Computed values

Ta$_{3}$HfC$_{2}$ (space group P3m1, #156); r²SCAN; signed spin polarisation of the current (majority +, minority −): 0.00 %; min. plasma freq. over all directions: 3.46 eV; maximum plasma frequency over all directions: 3.46 eV; ρλ figure of merit: 15.0 10⁻¹⁶ Ω m²; best-axis ρλ product: 14.5 10⁻¹⁶ Ω m²; resistivity times electron mean free path along the axis where the product is largest: 15.3 10⁻¹⁶ Ω m²
Hf$_{3}$CaN$_{4}$ (space group P6$_{3}$/mmc, #194); r²SCAN; signed spin polarisation of the current (majority +, minority −): 0.00 %; min. plasma freq. over all directions: 3.79 eV; maximum plasma frequency over all directions: 4.99 eV; ρλ figure of merit: 16.8 10⁻¹⁶ Ω m²; best-axis ρλ product: 14.4 10⁻¹⁶ Ω m²; resistivity times electron mean free path along the axis where the product is largest: 25.2 10⁻¹⁶ Ω m²